Calculated properties

At the MACE-MPA-0 (machine-learned potential) level, Pb4Sn3Se7 (R-3m) (R-3m chemical order, 29% hetero-pairs) shows an energy relative to the R-3m order with 43% unlike pairs of 0.110 meV/atom.